{"formula": "Cr₇Co", "sg": "P4/mmm", "case": "intermediate pair", "xc": "r²SCAN", "remark": "doubtful", "electronic density of states near the Fermi level (within about 0.4 eV) [states/eV per atom]": 0.518, "degree of spin polarisation around E_F [%]": 75.32, "net spin magnetic moment per cell [μ_B]": 6.432, "highest spin moment of any atom [μ_B]": 2.610}
{"formula": "CaCuAs", "sg": "I4₁md", "xc": "DFT-LDA", "electronic density of states near the Fermi level (within about 0.4 eV) [states/eV per atom]": 0.295}
{"formula": "Mn₂Fe₃PtNi₂", "sg": "Pm", "xc": "optPBE-vdW", "electronic density of states near the Fermi level (within about 0.4 eV) [states/eV per atom]": 1.101, "degree of spin polarisation around E_F [%]": -27.79, "highest spin moment of any atom [μ_B]": 3.320}
{"formula": "W₄Ag", "sg": "I4/m", "case": "substitutional copper on the silver site (Cu_Ag), on 1 of 5 sublattice sites", "xc": "r²SCAN+rVV10", "electronic density of states near the Fermi level (within about 0.4 eV) [states/eV per atom]": 0.707}
{"formula": "Fe₃Pd₂", "sg": "P4/mmm", "xc": "rMS-RPBEl", "electronic density of states near the Fermi level (within about 0.4 eV) [states/eV per atom]": 0.694, "degree of spin polarisation around E_F [%]": -57.95, "highest spin moment of any atom [μ_B]": 3.178}
{"formula": "Zr₆MnIn₂", "sg": "P6̄2m", "case": "neutral manganese on the indium site (Mn_In), calculated in a cell of 27 atoms", "xc": "r²SCAN+rVV10", "electronic density of states near the Fermi level (within about 0.4 eV) [states/eV per atom]": 1.117}
{"formula": "Cu₄O₃", "sg": "I4₁/amd", "case": "substitutional bromine on the oxygen site (Br_O) (site 1 of 2), on 1 of 12 sublattice sites", "xc": "EV93", "electronic density of states near the Fermi level (within about 0.4 eV) [states/eV per atom]": 0.481, "degree of spin polarisation around E_F [%]": -1.40, "net spin magnetic moment per cell [μ_B]": 1.837, "highest spin moment of any atom [μ_B]": 0.398}
{"formula": "Ti₄Ir₇Ge₆", "sg": "Im3̄m", "xc": "HSE", "remark": "doubtful: the average over energy may be far from the value at the Fermi level itself, and can even change the other way", "electronic density of states near the Fermi level (within about 0.4 eV) [states/eV per atom]": 0.491}